Simulation summary

Ge2SbAuO5 [P3m1] was studied in DFT-LDA, where its density of states within about 0.2 eV of the Fermi level equals 0.353 states/eV per atom.
Within GGA-PBEsol, RuWCN [Pmm2] is found to have a density of states within about 0.2 eV of the Fermi level of 0.726 states/eV per atom, a mean Fermi velocity of 3.218 10⁵ m/s, a spin polarisation near the Fermi level of 1.97 % and a largest spin moment on one atom of 0.251 μB.